DFT results

At the PBEsol level, the (010) face of MnAlB (C2/m) (5.8 Å thick) shows an electronic density of states near the Fermi level (within about 0.2 eV) of 0.625 states/eV per atom, a spin polarisation near the Fermi level of -29.36 % and a largest local spin magnetic moment μ_spin of 1.845 μB.
According to N12, the (100) face of H2MnOCl2 (Pnma) (4.4 Å thick) has an E_vac − E_VBM of 5.4 eV.
According to HSE06, the (010) face of NbPtSi (Pnma) (9.5 Å thick) has a theoretical band gap of 0.0 eV.
According to HSE06, the (10-10) surface of Pb5CdS6 (P-3m1) (3.6 Å film) has an E_surf of 0.4 J/m2.